DFT results

Hf$_5$N$_8$Ti$_2$ [C2/m] by DFT-r2SCAN -> average volume per atom 11.6 A^3/atom
AgCuSnTe$_4$Zn [I$\bar{4}$], (121) facet by r²SCAN+rVV10 -> surface energy γ 0.48 J/m2
Ba$_4$CdInPt$_4$Zn$_2$ [P222] by DFT-PBEsol -> density ρ 9.21 g/cc, energy above the lowest-energy combination of other phases 59 meV atom⁻¹, D(E$_F$) 0.48 per eV per atom
C$_{12}$K$_{23}$N$_{24}$Tl [Cm] by derived from HSE06, and from the study of self-trapping (r²SCAN, with the carrier's self-interaction removed) -> theoretical bandgap minus the depth of the self-trapped hole (STH) level 2.92 eV